Computed values

When a substrate-free HfO2 film 6 cation layers thick, cut parallel to the (101) plane of the tetragonal P42/nmc crystal (indexed on a 3.6 × 3.6 × 5.2 Å cell, bare, doped with 2 Al for Hf and 1 O vacancy per 45 Å² cell, dopants in the outermost cation layer) is calculated with PBEsol on r²SCAN+rVV10 geometries (remark: the same calculation in r2SCAN+rVV10 missed its lab check; the doped film is only metastable; the doped film is only metastable with the dopants in the middle), the ΔE_seg vs. mid-slab site (< 0 if segregation is favored) is -0.568 eV per Al.
When a substrate-free ZrO2 film with a thickness of 6 cation layers, cut parallel to the (001) plane of the polar Pca21 crystal (polar axis c, 1×2 cell, with 2 × (OH⁻ added on the positive face and H⁺ added on the negative face), doped with 1 Al for Zr and 1 interstitial H per 53 Å² cell, dopants in the outermost cation layer at the polarization's negative face) is calculated with r²SCAN on r²SCAN+rVV10 geometries (remark: the same calculation in r2SCAN+rVV10 missed its lab check), the ΔE_seg vs. mid-slab site (< 0 if segregation is favored) is -1.335 eV per Al.